Computed values

Formula; Case; Theory; Remark; Result
substitutional Ru on the Al sublattice at the Σ9 (221)/[1-10] STGB in CsCl-type NiAl; site of lowest segregation energy, one solute atom per 0.74 nm²; r2SCAN meta-GGA; -; "shortest Ru-Al distance from the solute 2.51 Å; shortest Ru-Ni distance from the solute 2.56 Å; Bader charge of the Ru solute -1.71 e; Hirshfeld magnetic moment of the Ru solute 0.00 μB; Voronoi volume of the Ru solute 13.2 Å³"
Ru substituting for Cu at the coincidence interface of Al-terminated θ-CuAl2(001) with Ta-terminated WC-type TaN(0001); most stable site, one solute atom per 1.08 nm², matched at 3:15 surface cells, rotated by 15°, TaN strained by 0.1% and -3.7%; r2SCAN meta-GGA; an idealized interface, with no sites tried inside the TaN; "shortest Ru-Al distance from the solute 2.46 Å; shortest Ru-Cu distance from the solute 2.65 Å; Bader charge of the Ru solute -3.23 e; Voronoi volume of the Ru solute 13.4 Å³"
Ru substituting for Cu at the coincidence interface of Al-terminated θ-CuAl2(001) with two sheets of graphene; most stable site, one solute atom per 1.08 nm², matched at 3:20 surface cells, rotated by 15°, graphene strained by 3.5% and -0.4%; r2SCAN+rVV10; an idealized interface, with no sites tried inside the graphene; "shortest Ru-Al distance from the solute 2.46 Å; shortest Ru-Cu distance from the solute 2.55 Å; Bader charge of the Ru solute -4.28 e; Voronoi volume of the Ru solute 13.7 Å³"